crystal	space group	case	method	remark	result
In2AlGaP3As	Cm	+1% biaxial strain in the (010) plane, other dimensions held	GFN1-xTB (tight binding)	-	strain energy Es 2.297 meV per atom; average in-plane stress (σxx + σyy)/2 (tensile > 0) 1.519 GPa
h-boron nitride	-	+3.6% uniaxial strain along [1-100], other dimensions held	GFN1-xTB (tight binding)	-	strain energy Es 29.39 meV per atom; uniaxial normal stress (compression negative) 27.15 GPa
Mg5S3Te2	I-4m2	-	MACE-MPA-0 (machine-learned potential)	without LO-TO splitting	maximum zone-center phonon frequency (no LO-TO splitting) 349 cm^-1
VMo2	C2/m	-	MS-B86bl	-	density of states within about 0.2 eV of the Fermi energy 0.550 states/eV per atom
Zr₆Ta₃IrRh₂	Cmmm, no. 65	-	DFT-HSE06	-	formation energy per atom -0.5 eV atom⁻¹
Al4GeO8	C2/m	-	DFT-r2SCAN	-	V/N 10 A^3/atom
CdHfAs₂	R3̄m, no. 166	on the lattice of MgHfAs2	DFT-r2SCAN	-	⟨dNN⟩ 2.716 angstrom; average distance from the Cd site to its 6 nearest neighbors 2.786 angstrom
Sn₃SSe₂Te₃	P3m1, no. 156	on the lattice of Pt3SSe2Te3	r²SCAN+rVV10	doubtful	density of states within about 0.2 eV of the Fermi energy 0.311 states/eV per atom
Mg₂AgGaTe₄	I4̄2m, no. 121	-	DFT-r2SCAN	-	unit-cell parameter a 6.429 angstrom; unit cell dimension c 12.46 angstrom; ρ_calc 4.750 g/cm³; ⟨dNN⟩ 2.698 angstrom
PtCu	P4/nmm, no. 129	-	MS0	-	density of states within about 0.2 eV of the Fermi energy 0.843 states/eV per atom; mean carrier speed at the Fermi energy 4.123 10⁵ m/s
GeSn₂S₂Se₄	P3m1, no. 156	-	DFT-HSE06	-	computed band gap Eg 0.7 eV
ordered Rb₀.₅Na₀.₅LiTe	P4mm, no. 99	-	DFT-PBEsol	-	V/N 29 A^3/atom